DFT results

LaRhP2 in R-3m
functional: r2SCAN meta-GGA
E_form: -1.22 eV/atom

Np₃AmO₈ in No. 166
functional: r2SCAN meta-GGA
local magnetic moment on Am: 5.16 μ_B

VMnAs₂ in No. 164
functional: r2SCAN meta-GGA
E_form: -0.53 eV/atom

PaIrS4 in Cccm
functional: r²SCAN shifted to the HSE06 gap
long-wavelength index of refraction: 3.01
optical permittivity ε_opt: 9.03
refractive index at 589 nm: 3.70
long-wavelength birefringence: 0.199
birefringence (λ = 589 nm): 0.593
energy at which direct absorption first reaches 1 per micrometre: 2.07 eV

V₃Rh₅ in No. 38
functional: r2SCAN meta-GGA
dNN(V–Rh): 2.62 Å
distance between nearest rhodium atoms: 2.63 Å

Rb₂Ni₃S₄ in No. 69
functional: r²SCAN shifted to the HSE06 gap
long-wavelength index of refraction: 2.37
optical permittivity ε_opt: 5.64
refractive index at 589 nm: 2.60
long-wavelength birefringence: 0.164
birefringence (λ = 589 nm): 0.164
energy at which direct absorption first reaches 1 per micrometre: 2.65 eV

ErMoC2 in Pnma
functional: r2SCAN meta-GGA
σ_abs/V for a small spherical nanoparticle in water at λ = 400–700 nm: 14 μm²/μm³
σ_abs/V for a small spherical nanoparticle in water at λ = 700–1350 nm: 5.8 μm²/μm³

spinel CuCr₂Se₄
functional: r2SCAN meta-GGA
remark: metallic, and in good metals electrons carry most of the heat
electronic contribution to the thermal conductivity (WF law, PBEsol, 300 K): 10 W/(m K)
Pugh's ratio B/G: 2.58
longitudinal wave velocity: 4.60 km s⁻¹
sound velocity vT (shear mode): 2.33 km s⁻¹
mean sound velocity vm: 2.61 km s⁻¹
ΘD: 286 K
minimum lattice contribution to the thermal conductivity: 0.70 W/(m K)

Rb₂NaPu₃O₁₂ in No. 166
functional: r²SCAN+U
Vzz(Rb): 0.93 ×10²¹ V/m²
asymmetry parameter of the electric field gradient at Rb: 0.00
magnitude of e²qQ/h at the Rb site: 2.99 MHz
highest nuclear quadrupole resonance frequency of rubidium: 1.49 MHz
Vzz(Na): 0.94 ×10²¹ V/m²
asymmetry parameter of the electric field gradient at Na: 0.00

BaSrIn2 in Pmm2
functional: r2SCAN meta-GGA
magnitude of e²qQ/h at the Sr site: 12.2 MHz
highest nuclear quadrupole resonance frequency of strontium: 2.02 MHz

VW₂Al₈ in No. 12
functional: r2SCAN meta-GGA
elastic stiffness C46: -17.3 GPa

RbCuThS3 in Cmcm
functional: r²SCAN+rVV10
electron effective mass along a: 0.68 m_e
electron effective mass along [010]: 1.3 m_e
electron effective mass along c: 1.8 m_e

BaMg₂PtZn in No. 107
functional: r2SCAN meta-GGA
real part of the relative permittivity at 633 nm: -11
Im(ε) at 633 nm: 10

Y₂PdPt₄Al₃ in No. 115
functional: r2SCAN meta-GGA
ε2^inter(3 eV): 11
ε2^inter(5 eV): 7.1

SnSb₂O₃Br₂ in No. 11
functional: r²SCAN+rVV10
cell volume per atom: 24.1 A^3/atom

Ca4Au2Bi5 in P2/m
functional: r²SCAN+rVV10
reflectance at 450 nm: 55 %
reflectance at 550 nm: 66 %
reflectance at 633 nm: 69 %
reflectance at 650 nm: 70 %